At the r2SCAN+rVV10 level, bis(ethylcyclopentadienyl)ruthenium adsorbed on a full inhibitor layer of aniline (bound by aniline → C6H6N* + ½ H2; 1.9 per nm²), less one molecule per cell, on clean ruthenium (0001) surface (A = 1.57 nm² per cell) (remark: not checked against measurements) shows a molecular adsorption energy (negative if bound) of -1.99 eV.

At the r2SCAN+rVV10 level, dicarbonyl(cyclopentadienyl)(ethyl)ruthenium adsorbed on amorphous Si3N4 surface with 4.3 NH2 nm⁻² and 4.3 NH nm⁻² (A = 1.16 nm² per cell) (remark: not checked against measurements; one patch of a glass that a learned potential made; the slab has a lower form) shows a molecular adsorption energy (negative if bound) of -0.81 eV.

According to RPBE//r2SCAN+rVV10, MoF6 adsorbed on clean TiN(100) (A = 1.16 nm² per cell) (remark: not checked against measurements; a structure isn't fully relaxed) has a molecular adsorption energy (negative if bound) of -2.50 eV.

At the rev-vdW-DF2//r2SCAN+rVV10 level, bis(dimethylamino)dimethylsilane adsorbed on methylated a-SiO2 (SiOCH model) with 2.8 Si-CH3 and 1.4 OH per nm² (A = 1.45 nm² per cell) (remark: not checked against measurements; one patch of a glass that a learned potential made; the slab may have a lower form) shows a molecular adsorption energy (negative if bound) of -0.86 eV.

According to r2SCAN+rVV10, AlCl3 adsorbed on a full inhibitor layer of (dimethylamino)trimethylsilane (bound by SiMe3(NMe2) → SiC5H14N* + ½ H2; 2.0 per nm²), less one molecule per cell, on bare W(110) (1.48 nm² cell) (remark: not checked against measurements) has a molecular adsorption energy (negative if bound) of -3.12 eV.

At the ωB97M-V//r2SCAN+rVV10 level, SiHCl3 adsorbed on OH-terminated amorphous Al2O3 (7.2 OH nm⁻²) (A = 1.11 nm² per cell) (remark: not checked against measurements; includes a surface proton's move; one patch of a glass that a learned potential made; the slab has a lower form) shows a molecular adsorption energy (negative if bound) of -1.08 eV.

At the r2SCAN+rVV10 level, MoO2Cl2 adsorbed on a full inhibitor layer of aniline (bound by aniline → C6H6N* + ½ H2; 2.6 per nm²) on bare Mo(110) (1.54 nm² cell) (remark: not checked against measurements; the adsorbed precursor is ionized, so this holds only at about one per cell) shows a molecular adsorption energy (negative if bound) of -1.15 eV.

At the ωB97M-V//r2SCAN+rVV10 level, bis(ethylcyclopentadienyl)ruthenium adsorbed on a full inhibitor layer of butanal (bound by butanal + H* → C4H9O*; 3.0 per nm²) on m-ZrO2(-111) hydroxylated with 4.5 bridging OH nm⁻² (A = 1.33 nm² per cell) (remark: not checked against measurements) shows a molecular adsorption energy (negative if bound) of -0.86 eV.

At the rev-vdW-DF2//r2SCAN+rVV10 level, tetrakis(dimethylamido)hafnium adsorbed on a full inhibitor layer of butanethiol (bound by BuSH + OH* → C4H9S* + H2O; 3.1 per nm²), less one molecule per cell, on OH-terminated amorphous Ta2O5 (4.7 OH nm⁻²) (A = 1.27 nm² per cell) (remark: not checked against measurements; one patch of a glass that a learned potential made; the slab has a lower form) shows a molecular adsorption energy (negative if bound) of -1.31 eV.

According to HSE06-D3(BJ)//r2SCAN+rVV10, (cyclopentadienyl)tris(dimethylamido)hafnium adsorbed on a full inhibitor layer of (dimethylamino)trimethylsilane (bound by SiMe3(NMe2) + H* → SiC3H9* + C2H7N; 2.5 per nm²), less one molecule per cell, on OH-terminated amorphous HfO2 (6.7 OH nm⁻²) (A = 1.19 nm² per cell) (remark: not checked against measurements; one patch of a glass that a learned potential made) has a molecular adsorption energy (negative if bound) of -1.32 eV.

At the rev-vdW-DF2//r2SCAN+rVV10 level, SiHCl3 adsorbed on Si0.5Ge0.5(100)-(2×1), with one H on each dimer atom (1.22 nm² cell) (remark: not checked against measurements; one random arrangement of the alloy) shows a molecular adsorption energy (negative if bound) of -0.31 eV.

At the HSE06-D3(BJ)//r2SCAN+rVV10 level, tricarbonyl(trimethylenemethane)ruthenium adsorbed on a full inhibitor layer of acetic acid (bound by AcOH + OH* → C2H3O2* + H2O; 4.1 per nm²) on OH-terminated amorphous TiO2 (4.1 OH nm⁻²) (A = 1.46 nm² per cell) (remark: not checked against measurements; one patch of a glass that a learned potential made) shows a molecular adsorption energy (negative if bound) of -0.90 eV.

According to optB88-vdW//r2SCAN+rVV10, pyridine adsorbed on bare C54-phase TiSi2(001) (A = 1.57 nm² per cell) (remark: not checked against measurements; the slab has a lower form) has a molecular adsorption energy (negative if bound) of -1.42 eV.

At the rev-vdW-DF2//r2SCAN+rVV10 level, H2 adsorbed on a full inhibitor layer of iodoethane (bound by EtI → C2H5* + I*; 2.7 per nm²) on clean copper (111) surface (A = 1.48 nm² per cell) (remark: r2SCAN+rVV10 missed its lab check on layers' densities and losses) shows a molecular adsorption energy (negative if bound) of -0.05 eV.

At the HSE06-D3(BJ)//r2SCAN+rVV10 level, GeH4 adsorbed on Si(100)-2×1:Cl, with a single Cl on every dimer atom (A = 1.18 nm² per cell) (remark: not checked against measurements) shows a molecular adsorption energy (negative if bound) of -0.18 eV.